Calculated properties

Crystal & Case & Theory & Remark & Quadrupole coupling C_Q of ¹⁷O [MHz] \\
\hline
a-InGaZnO4 (cooling rate 3 K/ps) & O atom (bonded to 1 In and 2 Ga; 2.56 Å from the defect) at interstitial H (charge -1; as H on metal; nearest metals In at 1.8 Å, Ga at 1.9 Å, Ga at 2.5 Å, Ga at 2.8 Å and In at 3.8 Å) & HSE06 on r²SCAN geometries & such values missed their lab check; a learned potential made the glass; usually not the lowest form at this charge; includes a lasting rearrangement of the glass & 6.34 \\